DFT results

Calculations on rock-salt VC (#225) (at 12 GPa) with r2SCAN meta-GGA yield a D(E) averaged from about 0.2 eV below to about 0.2 eV above E_F of 0.519 states/eV per atom and an average Fermi velocity of 5.019 10⁵ m/s.

Calculations on In2GaAlSe6 (#146) (+3% [0001] uniaxial strain) with CHGNet 0.3.0 (machine-learned potential) yield a strain energy per atom of 1.675 meV atom⁻¹ and a longitudinal stress in uniaxial tension (+) or compression (−) of 0.743 GPa.

Calculations on MgHg3O4 (#156) with GGA-PBE yield a formation energy from the elements of -0.91 eV per atom.

With GGA-PBEsol, we obtain for BaZn2F6 (#164) an effective mass of electrons of 0.61 mₑ.

Calculations on VMn3O8 (#12) with GGA-PBE (remark: doubtful) yield a mean atomic volume of 9.6 Å3/atom.

With GGA-PBE, we obtain for CdSn2O3 (#12) (+1.2% [010] uniaxial strain) a calculated VBM–CBM gap of 1.08 eV.

With GGA-PBEsol, we obtain for layered perovskite K2MnF4 a mean atomic volume of 16.3 Å3/atom.

Calculations on PbZnSe2 (#140) with GGA-PBE yield a lowest q = 0 optical phonon frequency ν_opt (minus sign if imaginary) of -36.92 1/cm.